DFT results

calcium-doped tetragonal Hf$_{0.75}$Zr$_{0.25}$O$_{2}$ (space group P42/nmc) with Ca on 6.25% of its cation sites and compensating vacancies on 3.12% of its O sites, relaxed lattice parameters and positions (zero stress), one Hf$_{23}$Zr$_{7}$Ca$_{2}$O$_{62}$ SQS, no configurational averaging | r²SCAN (remark: not checked against measurements; the tetragonal cell is distorted, and is tetragonal only on average) | mean electronic dielectric constant: 4.68
yttrium-doped tetragonal HfO$_{2}$ (space group P42/nmc) with Y on 12.5% of its cation sites and compensating vacancies on 3.12% of its O sites, +2% biaxial strain relative to the polar phase's (001) plane, lowest-energy orientation for this phase, one Hf$_{28}$Y$_{4}$O$_{62}$ SQS cell | r2SCAN+rVV10 (remark: not checked against measurements; the tetragonal cell is distorted, and is tetragonal only on average) | mean electronic dielectric constant: 4.51
monoclinic HfO$_{2}$ (P21/c) alloyed with Ca and Mo at 3.12% and 3.12% of the metal sites, respectively, relaxed lattice parameters and positions (zero stress), one Hf$_{30}$CaMoO$_{64}$ SQS, no configurational averaging | LDA (remark: not checked against measurements) | mean electronic dielectric constant: 5.14
monoclinic Hf$_{0.5}$Zr$_{0.5}$O$_{2}$ (P21/c) alloyed with Y and V at 9.38% and 9.38% of the metal sites, respectively, relaxed lattice parameters and positions (zero stress), one Hf$_{13}$Zr$_{13}$Y$_{3}$V$_{3}$O$_{64}$ SQS, no configurational averaging | r²SCAN (remark: not checked against measurements) | mean electronic dielectric constant: 4.92
polar orthorhombic (Pca21) Hf$_{0.5}$Zr$_{0.5}$O$_{2}$ with Sc on 12.5% of the cation sites and W on 6.25% of the cation sites, relaxed lattice parameters and positions (zero stress), one Hf$_{13}$Zr$_{13}$Sc$_{4}$W$_{2}$O$_{64}$ SQS, no configurational averaging | r2SCAN+rVV10 (remark: not checked against measurements) | mean electronic dielectric constant: 5.00
tetragonal (P42/nmc) phase of ZrO$_{2}$ with cation-site Al on 6.25% of cation sites and anion-site H on 3.12% of anion sites, relaxed lattice parameters and positions (zero stress), one Zr$_{30}$Al$_{2}$O$_{62}$H$_{2}$ SQS, no configurational averaging | HSE06 (remark: not checked against measurements; the tetragonal cell is distorted, and is tetragonal only on average) | mean electronic dielectric constant: 4.62
polar orthorhombic (Pca2_1) HfO$_{2}$, Al on 6.25% of cation sites, Gd on 6.25% of cation sites, compensating O vacancies on 3.12% of O sites, relaxed lattice parameters and positions (zero stress), one Hf$_{28}$Al$_{2}$Gd$_{2}$O$_{62}$ SQS, no configurational averaging | r2SCAN+rVV10 (remark: not checked against measurements; the polar phase is strongly distorted) | mean electronic dielectric constant: 4.59
tetragonal (P42/nmc) HfO2 with La on 3.12% of the cation sites and P on 3.12% of the cation sites, stress-free, one quasi-random Hf30LaPO64 cell | HSE06 (remark: not checked against measurements; the tetragonal cell is distorted, and is tetragonal only on average) | mean electronic dielectric constant: 4.37